cubic Ca2Ge by DFT (r2SCAN) → bulk modulus K 38 GPa
CeLiO2 (P2_1/c, no. 14) by DFT (r2SCAN) → bulk modulus K 109 GPa
Sc5GeS4 (I4/m, no. 87) by r²SCAN+rVV10 → bulk modulus K 101 GPa
ReSb7Te16F48 (P1, no. 1) by r²SCAN+rVV10 → bulk modulus K 21 GPa
Ir3Y5 (P4/ncc, no. 130) by DFT (r2SCAN) → bulk modulus K 89 GPa
CdSbO3 (R3, no. 146) by r²SCAN+rVV10 → bulk modulus K 128 GPa
Al2Fe3La (Cmmm, no. 65) by DFT (r2SCAN) → bulk modulus K 91 GPa
Bi2NiTi4 (I4/mcm, no. 140) by DFT (r2SCAN) → bulk modulus K 89 GPa